{"formula": "tetragonal KCu4S3", "sg": "P4/mmm, No. 123", "case": "K-site Y (Y_{K}), 1 out of 4", "xc": "r2SCAN meta-GGA", "substitution energy [eV]": -1.1}
{"formula": "monoclinic Ti4Ge2AlPb", "sg": "P2/m, No. 10", "xc": "r2SCAN meta-GGA", "V/N [Å³/atom]": 19}
{"formula": "hexagonal Sr6PtBi2", "sg": "P-62m, No. 189", "xc": "vdW-DF-cx", "DOS within ~0.4 eV of EF [states/eV per atom]": 0.626}
{"formula": "monoclinic ordered Sb2S0.5Te2.5", "sg": "Cm, No. 8", "case": "sheet, 2-layer stack", "xc": "rVV10", "cleavage energy Ecl [J m-2]": 0.4}
{"formula": "monoclinic Y2Sc2AlN5", "sg": "C2/m, No. 12", "case": "(110) surface plane, 12.1 Å thick film", "xc": "r2SCAN meta-GGA", "electron affinity (EA) [eV]": 2.0}
{"formula": "orthorhombic Sr3As2", "sg": "Immm, No. 71", "case": "(010) surface plane, 8.9 Å thick film", "xc": "DFT-LDA", "electron affinity (EA) [eV]": 2.1}
{"formula": "ZrSeTe", "case": "Se-site Bi (Bi_{Se}) in a sheet, 1 out of 12", "xc": "r2SCAN meta-GGA", "theoretical electronic gap between occupied and empty levels [eV]": 0.000}
{"formula": "orthorhombic La2Ni2Ga", "sg": "Cmmm, No. 65", "case": "neutral Ni vacancy (V_{Ni}), 30-atom supercell, referenced to the pure elements", "xc": "r²SCAN+rVV10", "E_form [eV]": 0.5}
{"formula": "orthorhombic NbW3Mo", "sg": "Fmm2, No. 42", "xc": "r²SCAN+SOC", "DOS within ~0.2 eV of EF [states/eV per atom]": 0.404}
{"formula": "HfRh6Sn", "sg": "P4/mmm", "case": "Bi substituting for Sn, 1 in 4", "xc": "PET-OMat-S (machine-learned potential)", "substitution energy [eV]": 1.1}
{"formula": "trigonal ordered Hf0.5Ti0.5Br3", "sg": "P-31m, No. 162", "case": "Br-site Se (Se_{Br}), 16.7% Se doping", "xc": "PBEsol+SOC", "DOS within ~0.4 eV of EF [states/eV per atom]": 0.312, "M_tot per cell [Bohr magnetons]": 0.000, "largest on-site spin moment [Bohr magnetons]": 0.000}
{"formula": "ordered NiSe0.5S1.5", "case": "neutral Ni vacancy (V_{Ni}) (next to 6 S) in a sheet, 36-atom supercell", "xc": "HSE06 hybrid DFT", "separation of the outermost nuclei along the surface normal [Å]": 3.344, "average outward relaxation of the first-neighbor shell around the defect [Å]": -0.049, "maximum displacement of a host atom from its unrelaxed position [Å]": 0.727}
{"formula": "trigonal Fe7Co2", "sg": "P-3m1, No. 164", "case": "(0001) surface plane, 21.8 Å thick film", "xc": "EAM (force field)", "surface formation energy [J m-2]": 2.0}
{"formula": "CaZnSi2O6 clinopyroxene", "xc": "SCAN+rVV10", "theoretical maximum gap around the Fermi energy [eV]": 4.853, "theoretical electronic gap between occupied and empty levels [eV]": 4.853}
{"formula": "cubic BaMgGe", "sg": "P213, No. 198", "case": "(110) surface plane, 10.2 Å thick film", "xc": "DFT (PBEsol)", "surface formation energy [J m-2]": 0.6}
{"formula": "monoclinic SnTaO3", "sg": "C2, No. 5", "case": "(100) surface plane, 10.3 Å thick film", "xc": "r²SCAN+D3(BJ)-ATM", "VBM depth below vacuum [eV]": 5.8}
{"formula": "RhTeCl", "case": "sheet", "xc": "r2SCAN meta-GGA", "lattice constant a [Å]": 3.675, "cell parameter along the b axis [Å]": 6.636, "separation of the outermost nuclei along the surface normal [Å]": 2.738}
{"formula": "rhombohedral In3Ga4P7", "sg": "R3m, No. 160", "case": "neutral Ga-on-P antisite defect (Ga_{P}) (site 7 of 7), 42-atom supercell, referenced to the pure elements", "xc": "r2SCAN meta-GGA", "remark": "doubtful", "E_form [eV]": 2.5}
{"formula": "orthorhombic ordered Cs2MgSn0.5Si0.5", "sg": "Amm2, No. 38", "xc": "vdW-DF", "V/N [Å³/atom]": 47}
{"formula": "orthorhombic YCu4Ga", "sg": "Cmmm, No. 65", "case": "neutral Ga-on-Cu antisite defect (Ga_{Cu}) (8-fold site), 36-atom supercell, referenced to the pure elements", "xc": "PET-OMat-S (machine-learned potential)", "E_form [eV]": -0.4}
{"formula": "monoclinic SnGe9Si2", "sg": "Cm, No. 8", "case": "Ge-site Ga (Ga_{Ge}) (site 4 of 9), 1 out of 27", "xc": "AM05", "remark": "doubtful: it includes the strain energy of another functional's geometry", "substitution energy [eV]": 0.1}
{"formula": "WRu2", "sg": "I41/amd", "case": "(001) surface, 5.9 Å film", "xc": "PBEsol+DMFT", "theoretical band gap [eV]": 0.0}
{"formula": "tetragonal Mg12PtIn3", "sg": "P4/mmm, No. 123", "case": "neutral In self-interstitial (In_{i}), 32-atom supercell", "xc": "r²SCAN+D3(BJ)+SOC", "DOS within ~0.4 eV of EF [states/eV per atom]": 0.370}
{"formula": "monoclinic VNiGe", "sg": "P21/m, No. 11", "case": "(010) surface plane, 4.0 Å thick film", "xc": "DFT-LDA", "remark": "doubtful: it includes the strain energy of another functional's geometry", "surface formation energy [J m-2]": 2.3}
{"formula": "Ca9In4", "sg": "I4/m", "case": "(101) surface, 14.7 Å film", "xc": "r2SCAN meta-GGA", "mean NN distance [Å]": 3.216, "z_max − z_min of the slab's atomic positions [Å]": 13.73, "min. internuclear distance [Å]": 3.125}
{"formula": "tetragonal TaB2", "sg": "I41/amd, No. 141", "case": "(100) surface plane, 6.4 Å thick film", "xc": "r2SCAN meta-GGA", "surface formation energy [J m-2]": 2.5}
{"formula": "Co3Cu4", "sg": "I4mm", "xc": "DFT (PBEsol)", "DOS within ~0.2 eV of EF [states/eV per atom]": 0.878, "spin polarization P close to the Fermi level [%]": -62.28, "largest on-site spin moment [Bohr magnetons]": 1.637}
{"formula": "orthorhombic La3ScO6", "sg": "Amm2, No. 38", "case": "(010) surface plane, 18.7 Å thick film", "xc": "HSE12s+SOC", "VBM depth below vacuum [eV]": 5.7}
{"formula": "hexagonal Y10Ga3Bi3", "sg": "P-62m, No. 189", "case": "Y-site Lu (Lu_{Y}) (next to 3 Bi, 2 Ga and 10 Y), 1 out of 20", "xc": "DFT (PBEsol)", "substitution energy [eV]": 0.2}
{"formula": "CaY8", "sg": "I4/mmm", "case": "neutral Y vacancy (next to 2 Ca and 10 Y), 27-atom cell", "xc": "r²SCAN+D3(BJ)", "DOS within ~0.4 eV of EF [states/eV per atom]": 1.572}
{"formula": "cubic WIr7", "sg": "Fm-3m, No. 225", "case": "neutral W-on-Ir antisite defect (W_{Ir}) (next to 12 Ir), W-rich environment, 32 atoms per supercell", "xc": "vdW-DF-C09", "remark": "doubtful: it includes the strain energy of another functional's geometry", "E_form [eV]": -1.2}
{"formula": "tetragonal SrPdAgSi2", "sg": "I-4m2, No. 119", "case": "(100) surface plane, 8.7 Å thick film", "xc": "r2SCAN meta-GGA", "E_vac − EF [eV]": 3.7}